Simulation summary

1. ordered Hf0.5Zr0.5O2 [Pc, no. 7], substitutional tungsten on the hafnium site, polar orthorhombic phase, Hf and Zr in alternate (001) planes, charge +1, spin 1/2, about C1 symmetry, nucleus: Zr with 7 O at 2.03 to 2.28 Å, 3.49 Å from the atom with the most spin: r2SCAN on HSE06 geometries (remark: hardly checked against measurements for such a metal; the isotropic part lacks core polarization; in a test radical the isotropic part was over 25% off the all-electron value) ⁹¹Zr anisotropic hyperfine coupling constant b (A∥ = a + 2b) -0.31 MHz
2. monoclinic ZrO2 [P21/c], Cl on O's site next to Hf on Zr's site, charge 0, spin 1/2, on the O site with 3 Zr at a mean 2.09 Å, about C1 symmetry, nucleus: Zr with 7 O at 2.06 to 2.29 Å, 3.12 Å from the atom with the most spin: DD-PBE0 on HSE06 geometries (remark: hardly checked against measurements for such a metal; the orbital term is left out, and may be large; the isotropic part lacks core polarization) ⁹¹Zr anisotropic hyperfine coupling constant b (A∥ = a + 2b) -6.80 MHz